* substitutional Ti on Si sites at the (101) twin boundary of C54-TiSi2, one antisite atom per 0.80 nm², with a the shortest axis and c the longest: PBEsol (remark: not checked against measurements) Rice-Wang change in work of separation per antisite atom, with the antisite atom left at its as-cleaved site (negative = embrittling) -0.84 eV